Q: What does HSE06 on r2SCAN geometries give for S-substituted AlAs (F-43m, As-site dopant fraction 6.25%, dopant concentration 1.4×10²¹ cm⁻³) (periodic array of neutral dopants, at the undoped r2SCAN lattice, no spin-orbit coupling) (remark: not checked against measurements)?
A: The ratio of free-electron concentration to dopant concentration is 1 and the calculated band gap of the pristine host is 2.085 eV.

Task: estimate the TASK on r2SCAN geometries result for substitutionally Sb-doped MgZnO2 (Pmc21, 6.25% of Zn sites, 1.3×10²¹ cm⁻³) (ordered alloy, periodic array of neutral dopants, at the undoped r2SCAN lattice, site symmetry m, no spin-orbit coupling) (remark: not checked against measurements; another form is close in energy, and other methods may prefer it; one dopant per cell can't show mixed charge states; dopant states pin the Fermi level, so the carrier count is an estimate).
Answer: ratio of free-electron concentration to dopant concentration 0.51

Task: estimate the HSE06 on r2SCAN geometries result for Sb-doped Si3Ge (P-4m2, 1.04% of Si sites substituted, 3.8×10²⁰ cm⁻³) (ordered alloy, periodic array of neutral dopants, site beside 2 Si and 2 Ge, at the undoped r2SCAN lattice, site symmetry mm2, no spin-orbit coupling) (remark: not checked against measurements; another form is close in energy, and other methods may prefer it).
Answer: ratio of free-electron concentration to dopant concentration 1

Q: What does TASK on r2SCAN geometries give for Zn2SnO4 (P4122) with 6.25% of the Sn atoms replaced by Sb (7.7×10²⁰ cm⁻³) (periodic array of neutral dopants, at the undoped r2SCAN lattice, no spin-orbit coupling) (remark: not checked against measurements)?
A: The ratio of free-electron concentration to dopant concentration is 1.

Q: What does TASK on r2SCAN geometries give for I-substituted ZnO (P63mc, O-site dopant fraction 6.25%, dopant concentration 2.6×10²¹ cm⁻³) (periodic array of neutral dopants, at the undoped r2SCAN lattice, no spin-orbit coupling) (remark: not checked against measurements; the structure may be peculiar to so small a cell)?
A: The ratio of free-electron concentration to dopant concentration is 1.

Q: What does LAK on r2SCAN geometries give for In2O3:I (Ia-3, 4.17% of O sites, [I] = 1.9×10²¹ cm⁻³) (periodic array of neutral dopants, at the undoped r2SCAN lattice, no spin-orbit coupling) (remark: not checked against measurements)?
A: The ratio of free-electron concentration to dopant concentration is 1.

Q: What does TASK on r2SCAN geometries give for As-substituted ZnO (P63mc, Zn-site dopant fraction 6.25%, dopant concentration 2.6×10²¹ cm⁻³) (periodic array of neutral dopants, at the undoped r2SCAN lattice, site symmetry m, no spin-orbit coupling) (remark: not checked against measurements; one dopant per cell can't show mixed charge states)?
A: The ratio of free-electron concentration to dopant concentration is 1.

Q: What does HSE06 on r2SCAN geometries give for Ge-substituted GaSb (F-43m, Ga-site dopant fraction 6.25%, dopant concentration 1.1×10²¹ cm⁻³) (periodic array of neutral dopants, at the undoped r2SCAN+rVV10 lattice, no spin-orbit coupling) (remark: not checked against measurements)?
A: The ratio of free-electron concentration to dopant concentration is 1 and the calculated band gap of the pristine host is 0.838 eV.

Q: What does DFT (r2SCAN) give for anatase TiO2 (I41/amd) with H on 0.781% of the O sites (4.6×10²⁰ cm⁻³) (periodic array of neutral dopants, at the undoped r2SCAN lattice, no spin-orbit coupling) (remark: not checked against measurements)?
A: The ratio of free-electron concentration to dopant concentration is 1.

Task: estimate the LAK on r2SCAN+rVV10 geometries result for bromine-doped 2H-WSe2 (P63/mmc) at a doping level of 3.2×10²⁰ atoms/cm³ (1% Se-site substitution) (bulk layered crystal, periodic array of neutral dopants, at the undoped r2SCAN+rVV10 lattice, no spin-orbit coupling) (remark: not checked against measurements; one dopant per cell can't show mixed charge states).
Answer: ratio of free-electron concentration to dopant concentration 1

Task: estimate the LAK on r2SCAN geometries result for Bi-doped Si3Ge (P-4m2, 1.56% of Ge sites substituted, 1.9×10²⁰ cm⁻³) (ordered alloy, periodic array of neutral dopants, at the undoped r2SCAN lattice, no spin-orbit coupling) (remark: not checked against measurements).
Answer: ratio of free-electron concentration to dopant concentration 1

Q: What does TASK on r2SCAN geometries give for Br-substituted ZnTe (F-43m, Te-site dopant fraction 6.25%, dopant concentration 1.1×10²¹ cm⁻³) (periodic array of neutral dopants, at the undoped r2SCAN+rVV10 lattice, no spin-orbit coupling) (remark: not checked against measurements)?
A: The ratio of free-electron concentration to dopant concentration is 1.